Calculated properties

In4AlAs5 (R3m) by PET-OMAD-S (machine-learned potential) → energy of formation -0.2 eV per atom
V2MoPd (P4/mmm, #123) by MS2 (remark: doubtful: it includes the strain energy of another functional's geometry) → energy of formation -0.1 eV per atom
InNiSn (F-43m, #216) by DFT-r2SCAN → energy of formation -0.2 eV per atom
Mo2GaC (P-6m2) by BLYP → energy of formation 0.0 eV per atom
Rh2Cu3 (R-3m, #166) by DFT-r2SCAN → energy of formation 0.2 eV per atom
In2ScAlO6 (R-3, #148) by DFT-PBEsol → energy of formation -2.4 eV per atom
SrCaCuGa (Amm2) by DFT-HSE06 (remark: doubtful: it includes the strain energy of another functional's geometry) → energy of formation -0.2 eV per atom
GaAl3As2Bi2 (Cm, #8) by DFT-r2SCAN → energy of formation -0.2 eV per atom
Hf2SnSSe5 (P3m1) by MS2 (remark: doubtful: it includes the strain energy of another functional's geometry) → energy of formation -1.1 eV per atom
HfSeH2 (R3m, #160) by r2SCAN+SOC → energy of formation -0.9 eV per atom
LaBi2O4I (P4/mmm, #123) by DFT-HSE06 → energy of formation -1.9 eV per atom
NiAl (P3m1, #156) by PET-OMat-S (machine-learned potential) → energy of formation -0.3 eV per atom [expt.: NiAl (B2, Pm-3m): formation enthalpy = -120 kJ/mol]
SnAg4In3 (P-6m2, #187) by DFT-PBEsol → energy of formation 0.1 eV per atom
BiGaS3 (P21/m, #11) by DFT-r2SCAN → energy of formation -0.6 eV per atom
Ba2MgSb2 (P-3m1) by r2SCAN-L → energy of formation -0.8 eV per atom
Cu2CdGeS2Te2 (Fmm2, #42) by DFT-HSE06 → energy of formation -0.4 eV per atom